Calculated properties

Formula, Space group, Functional, Result
rhombohedral EuPaP2, "R-3m, rhombohedral", r²SCAN, modulus of the Eu atomic spin moment with SO coupling 6.65 μ_B
monoclinic Ag2Pu2O7, "C2/m, monoclinic", r2SCAN+U, modulus of the O atomic spin moment with SO coupling 0.09 μ_B
cubic Rb2HgPdF6, "Fm-3m, cubic", r²SCAN, modulus of the Pd atomic spin moment with SO coupling 1.31 μ_B
orthorhombic Hf5CoAs3, "Pnma, orthorhombic", r²SCAN, modulus of the Co atomic spin moment with SO coupling 0.33 μ_B
orthorhombic W2O5, "Cmmm, orthorhombic", r2SCAN+U, modulus of the W atomic spin moment with SO coupling 0.49 μ_B; total ms (with SOC) 1.91 μB per formula unit
Tl6ReCl12, R-3, r2SCAN+rVV10, modulus of the Re atomic spin moment with SO coupling 1.22 μ_B; total ms (with SOC) 0.96 μB per formula unit
BiWO4, Cmcm, r2SCAN+U, modulus of the W atomic spin moment with SO coupling 0.46 μ_B; total ms (with SOC) 0.91 μB per formula unit
cubic Eu2CrSnO6, "Fm-3m, cubic", r2SCAN+U, modulus of the Eu atomic spin moment with SO coupling 6.48 μ_B; modulus of the Cr atomic spin moment with SO coupling 2.33 μ_B; total ms (with SOC) 15.96 μB per formula unit
trigonal NaCuMnTe2, "P3m1, trigonal", r2SCAN+rVV10, modulus of the Mn atomic spin moment with SO coupling 4.19 μ_B
trigonal RbNpVCl6, "P-31c, trigonal", r2SCAN+U+rVV10, modulus of the Np atomic spin moment with SO coupling 3.55 μ_B; modulus of the V atomic spin moment with SO coupling 2.49 μ_B
cubic Zr6Ir7Al16, "Fm-3m, cubic", r²SCAN, modulus of the Zr atomic spin moment with SO coupling 0.16 μ_B
tetragonal LaGdO2I2, "P4mm, tetragonal", r2SCAN+rVV10, modulus of the Gd atomic spin moment with SO coupling 6.84 μ_B